Calculated properties

## tetragonal Nb5Se4 (space group I4/m, tetragonal), neutral Nb-on-Se antisite defect (Nb_Se), 27-atom cell
DFT-PBEsol results
density of states N(E) averaged over approximately EF ± 0.4 eV: 0.555 states/eV per atom

## monoclinic B2HfTi (space group P21/m, monoclinic), neutral interstitial O (O_i), 32-atom cell
DFT-PBE results
density of states N(E) averaged over approximately EF ± 0.4 eV: 0.473 states/eV per atom

## pyrite-type OsS2 (space group Pa-3, cubic), Cl at the S position (Cl_S), 1 in 32
DFT-PBE results
remark: doubtful: the average over energy may be far from the value at the Fermi level itself, and can even change the other way
density of states N(E) averaged over approximately EF ± 0.4 eV: 0.056 states/eV per atom

## tetragonal Ga3PtY (space group I-4m2, tetragonal)
DFT (LDA) results
density of states N(E) averaged over approximately EF ± 0.4 eV: 0.388 states/eV per atom

## orthorhombic MoNb2Si8Ti (space group C222, orthorhombic)
DFT-PBE results
density of states N(E) averaged over approximately EF ± 0.4 eV: 0.368 states/eV per atom

## monoclinic C2Si3 (space group Cm, monoclinic), B at the Si position (B_Si) (site 2 of 6), 8.33% B
GFN1-xTB (tight binding) results
density of states N(E) averaged over approximately EF ± 0.4 eV: 0.053 states/eV per atom

## trigonal N6NbTi5 (space group P-3m1, trigonal), C at the N position (C_N) (site 2 of 3), 16.7% C
DFT-PBE results
density of states N(E) averaged over approximately EF ± 0.4 eV: 0.404 states/eV per atom

## cubic CuNi3 (space group Pm-3m, cubic)
WC results
density of states N(E) averaged over approximately EF ± 0.4 eV: 1.369 states/eV per atom
DOS spin polarization near EF: -54.32 %
maximum local spin moment: 0.505 Bohr magnetons

## trigonal Au2CuSn3 (space group P-3m1, trigonal), Sb at the Sn position (Sb_Sn) (site 1 of 3), 16.7% Sb
RPBE results
density of states N(E) averaged over approximately EF ± 0.4 eV: 0.390 states/eV per atom

## tetragonal AsCoLi (space group P4/nmm, tetragonal), neutral Co-site vacancy (V_Co), 24-atom cell
DFT-PBEsol results
remark: doubtful
density of states N(E) averaged over approximately EF ± 0.4 eV: 0.583 states/eV per atom

## orthorhombic InLaPtSi2 (space group Pmm2, orthorhombic), Ge at the Si position (Ge_Si) (site 3 of 4), 25% Ge
revPBE results
density of states N(E) averaged over approximately EF ± 0.4 eV: 0.369 states/eV per atom

## GaAlNP (space group R3m), neutral N-on-P antisite, 52-atom cell
DFT-PBEsol results
density of states N(E) averaged over approximately EF ± 0.4 eV: 0.154 states/eV per atom

## Ca2SnPCl3 (space group P4/mmm), Se substituting for P, 1 in 4
DFT-PBEsol results
density of states N(E) averaged over approximately EF ± 0.4 eV: 0.160 states/eV per atom

## NbMoN2 (space group P-6m2), neutral Mo vacancy, 36-atom cell
DFT-PBE results
remark: doubtful
density of states N(E) averaged over approximately EF ± 0.4 eV: 0.330 states/eV per atom

## monoclinic NbS4Se4W3 (space group Pm, monoclinic)
PBE+D3(BJ) results
remark: doubtful
density of states N(E) averaged over approximately EF ± 0.4 eV: 0.254 states/eV per atom

## rhombohedral C5Ti8 (space group R-3m, rhombohedral), neutral C-site vacancy (V_C) (site 1 of 3), 26-atom cell
DFT-PBE results
density of states N(E) averaged over approximately EF ± 0.4 eV: 0.609 states/eV per atom